Computed values

Mo6AlSn (Pm-3) | TM | density of states within about 0.4 eV of the Fermi level: 0.506 states/eV per atom | energy of mixing from Mo3Sn and Mo3Al in the Pm-3n structure: 6.080 meV/atom
Rb2SF4Br2 (I4/mmm, #139) | SevenNet-l3i5 (machine-learned potential) | bulk modulus: 13 GPa
Co5Pd (P-3m1, #164) | r²SCAN | lowest optical phonon at the zone centre (negative if imaginary): 66.94 cm⁻¹
MgCd2Te3 (Cmc21, #36), uniaxial strain ε = -0.75% along [001] | GGA-PBEsol (remark: doubtful) | mean electronic relative permittivity: 7.301 | long-wavelength refractive index (mean over directions): 2.702
Zr4CN3 (R-3m, #166), under 9 GPa pressure | vdW-DF3-opt1 | density of states within about 0.2 eV of the Fermi level: 0.294 states/eV per atom
HfTaAu (P4/nmm, #129) | r²SCAN | resistivity at 300 K: 35 μΩ cm
Nb3Ag2 (I4/mmm, #139) | MACE-MPA-0 (machine-learned potential) | volume: 18 Å³ per atom
Mg3Nb2O8 (R-3m) | SevenNet-l3i5 (machine-learned potential) | formation energy: -2.6 eV per atom